{"compound": "Y3CuGeS7", "space_group": "#173", "experimental value": "band gap 2.12 eV (hexagonal, approximate value), density 4.314 g/cm³ (hexagonal, calculated from lattice parameters, X-ray diffraction)", "method": "r2SCANh", "calculated least direct gap [eV]": 2.81, "density [g/cm³]": 4.25, "energy above competing phases [meV/atom]": -19}